Calculated properties

Compound  Space group  Method  Result
C2H7N4SBr  P-1, No. 2  r2SCAN+rVV10 shifted to the HSE06 gap  n (λ = 589 nm, E at 45° to a) 1.64; 589 nm refractive index along an indicatrix axis inclined at 30° to b 1.92; refractive index n for 589 nm light polarised at 33° to the c axis 2.01
intermetallic La3Cu2Al7  R-3m, No. 166  r²SCAN  DOS at E_F 0.45 per eV per atom